DFT results

zinc-blende ZnO
functional: PET-OMat-S (machine-learned potential)
polycrystalline longitudinal sound velocity: 5.795 km s⁻¹
vt (polycrystal): 2.750 km s⁻¹
Debye characteristic temperature from elastic data: 397.9 K
experiment: ZnO (P63mc): longitudinal speed of sound = 6.37 km/s (303 K); ZnO (wurtzite, P63mc): Debye temperature = 416 K (calorimetric, low-temperature limit); ZnO (zincite, P63mc): transverse speed of sound = 2.95 km/s